## bare Mo(110) vs. amorphous Si3N4, NH2 and NH densities 4.3 and 4.3 nm⁻², initial uptake of Mo(CO)6 after the inhibitor HCOOH (100 Pa; a full layer wherever it stays), precursor at 10 Pa
transition-state theory on r²SCAN+rVV10 (no better than guessing on published processes) results
remark: this method missed its lab check on sticking probabilities; first steps on ideal surfaces, not a film's selectivity; one patch of a glass that a learned potential made; the slab has a lower form; this approach missed its lab check on selectivity; uptake on Si3N4 may be too high
log10 of the uptake rate on Mo(110) over that on Si3N4 (150 °C): -8.8
log10 of the uptake rate on Mo(110) over that on Si3N4 (250 °C): -7.9